Computed values

Q: What does HISS give for NbNi6Cd [P4/mmm]?
A: The average volume per atom is 12.1 A^3/atom.

Q: What does r2SCAN give for BaSr3H6Br2 [No. 8]?
A: The average distance from Ba to its 7 nearest neighbors is 2.692 Å and the average distance from Sr to its 7 nearest neighbors is 2.608 Å.

Task: estimate the r2SCAN result for In5Al2As5P2 [No. 160].
Answer: lowest zone-center optical phonon frequency (negative if imaginary) 29.17 1/cm, mean κ_lat (T = 300 K) 16.79 W/(m K), basal-plane (⊥ c) lattice thermal conductivity at room temperature 19.08 W/(m K) and average lattice thermal conductivity of the isotopically pure crystal at room temperature 16.82 W/(m K)

Q: What does HSE06 give for Ba3Si5 [No. 189] (on the lattice of Sr3Si5)?
A: The computed band gap is 0.00 eV.

Task: estimate the PBEsol result for GeSe2 [I-42d].
Answer: lowest zone-center optical phonon frequency (negative if imaginary) 46.59 1/cm, ε∞ (isotropic average) 8.171, direction-averaged n(0) 2.859 and linear birefringence (e-ray index minus o-ray index) 0.098
Experimentally, GeSe2 (phase not stated) has a refractive index of 2.65 (at 589 nm, least principal value).

Q: What does SCAN give for In5P3As2 [No. 44] (remark: doubtful: it includes the strain energy of another functional's geometry)?
A: The formation energy per atom is -0.34 eV atom⁻¹.

Task: estimate the r2SCAN result for MgCd4S5 [R3m].
Answer: lowest zone-center optical phonon frequency (negative if imaginary) 29.97 1/cm

Q: What does PBEsol give for Zn4S2SeTe [Pm] (-0.8% uniaxial strain along [100])?
A: The computed smallest direct gap is 0.942 eV.